First-principles data

Calculations on the point defect Cd_Ag in rhombohedral AgCo (No. 166) (1 in 16) with MACE-MPA-0 (machine-learned potential) yield a substitutional energy of -0.2 eV.
Calculations on the point defect Ge_P (next to 1 Al and 3 Ga) in rhombohedral AlGaP2 (No. 160) (1 in 14) with DFT-PBE (remark: doubtful: it includes the strain energy of another functional's geometry) yield a substitutional energy of 2.0 eV.